Calculated properties

RuPt14Pd [P4/mmm], neutral Pt vacancy (site 2 of 5), 32-atom cell, from the pure elements by GGA-PBEsol -> energy of formation 1.2 eV
BaTlO6I [P312, #149], Cu_{i}⁰ center, 27-atom cell, chemical potentials of the pure elements by r2SCAN meta-GGA (remark: doubtful: a label or description may not fit the structure that was computed) -> energy of formation 0.5 eV
PtPd6Cu [Fm-3m, #225], V_{Pd}⁰ center, 32-atom cell, chemical potentials of the pure elements by DFT-LDA (remark: doubtful: it includes the strain energy of another functional's geometry) -> energy of formation 2.0 eV
pyrochlore mercury pyroantimonate, V_{Sb}⁰ center, 44-atom cell, chemical potentials of the pure elements by DFT-LDA (remark: doubtful: it includes the strain energy of another functional's geometry) -> energy of formation 11.5 eV
CaLa6Te8 [I4/mmm, #139], Ca_{La}⁰ center, 30-atom cell, chemical potentials of the pure elements by r²SCAN+SOC (remark: doubtful: it includes the strain energy of another functional's geometry) -> energy of formation 0.0 eV
YLuO3 [R3c], neutral Y-on-Lu antisite, 30-atom cell, from the pure elements by HSE06 hybrid DFT -> energy of formation -0.1 eV
Au3Ag [Cmmm, #65], Ag_{i}⁰ center, Au-rich environment, 32 atoms per supercell by r2SCAN meta-GGA -> energy of formation 3.6 eV
Ba2Sr3Ca4 [C2/m], neutral Sr vacancy (next to 3 Ba, 7 Ca and 2 Sr), 36-atom cell, from the pure elements by optPBE-vdW (remark: doubtful: it includes the strain energy of another functional's geometry) -> energy of formation 1.1 eV
GaAl3P2As2 [Cmm2], neutral P vacancy, 32-atom cell, from the pure elements by PET-OMat-S+D3(BJ) (machine-learned potential) -> energy of formation 3.8 eV
Ti2Mo8Ge3Si3 [P1, #1], V_{Ge}⁰ center (next to 2 Ge and 8 Mo), 32-atom cell, chemical potentials of the pure elements by r2SCAN meta-GGA -> energy of formation 0.7 eV
Zn8SSe7 [P3m1, #156], V_{Zn}⁰ center (site 3 of 8), 48-atom cell, chemical potentials of the pure elements by PET-OMat-S (machine-learned potential) -> energy of formation 2.9 eV
YScPd2 [Fm-3m, #225], V_{Sc}⁰ center, 32-atom cell, chemical potentials of the pure elements by HSE06 hybrid DFT (remark: doubtful: it includes the strain energy of another functional's geometry) -> energy of formation 1.6 eV
SnGe5Si8 [Cm, #8], V_{Ge}⁰ center (next to 3 Si and 1 Sn), 42-atom cell, chemical potentials of the pure elements by r²SCAN-L (remark: doubtful: it includes the strain energy of another functional's geometry) -> energy of formation 1.9 eV
V2Pt3Se5Te5 [P1, #1], Pt_{i}⁰ center, 30-atom cell, chemical potentials of the pure elements by HSE06+D3(BJ) (remark: doubtful: it includes the strain energy of another functional's geometry) -> energy of formation -0.3 eV
TaMo3Se4Te4 [P1], neutral Te interstitial, 24-atom cell, from the pure elements by rMS-RPBEl (remark: doubtful: it includes the strain energy of another functional's geometry) -> energy of formation 2.6 eV
HfMoPt4Si6 [Pm], neutral Pt vacancy (site 1 of 4), 24-atom cell, from the pure elements by GGA-PBEsol -> energy of formation 3.0 eV